Task: estimate the RPBE-D3(0) on r²SCAN+rVV10 geometries result for one B atom on free-standing monolayer 1H-WS2 with one S vacancy in the upper face (remark: r2SCAN+rVV10 missed the one such barrier measured; bonds of the sheet break open; only between two bound sites, not for getting free; partly strain, at r2SCAN+rVV10's lattice constant).
Answer: E_b (from above, from the landing site) 2.96 eV and penetration barrier from the lower side, relative to the initially adsorbed state 1.13 eV

Q: What does HSE06+rVV10 on r²SCAN+rVV10 geometries give for single Nb atom on freestanding 1T-HfS2 monolayer with two S vacancies at nearest sites on opposite faces (remark: not checked against measurements)?
A: The out-of-plane migration barrier through the layer from the landing site is 2.33 eV.